Calculated properties

crystal  case  theory  remark  barrier to hop into a neighbouring W vacancy [eV]
Sn_W in a-W39Si23N38  sample mean, one value per site  RPBE on r²SCAN geometries  not checked against measurements; a learned potential made the glass; some hops end in hardly any well; sites were chosen for an easy hop of the host's atom  1.24
Li_W in a-W50Si20N30  sample mean, one value per site  r2SCAN  not checked against measurements; a learned potential made the glass; other atoms move most in some hops; some hops end in hardly any well; only 2 sites gave a value; sites were chosen for an easy hop of the host's atom  0.56
Mg_W in a-WSi2  sample mean, one value per site  PBEsol on r²SCAN geometries  not checked against measurements; a learned potential made the glass; other atoms move most in some hops; sites were chosen for an easy hop of the host's atom  0.70
La_W in a-WSi2  sample mean, one value per site  PBEsol on r²SCAN geometries  not checked against measurements; a learned potential made the glass; only 2 sites gave a value; sites were chosen for an easy hop of the host's atom  0.96